{"compound": "KLaS2", "space_group": "R-3m", "system": "uniaxial strain ε = +1.5% along [1-100]", "method": "PET-OMat-S (machine-learned potential)", "remark": "without LO-TO splitting", "highest zone-center phonon [cm⁻¹]": 231}
{"compound": "ScMgAl", "space_group": "Imma", "method": "SevenNet-0 (machine-learned potential)", "lowest optical phonon at the zone centre (negative if imaginary) [cm⁻¹]": 120.7}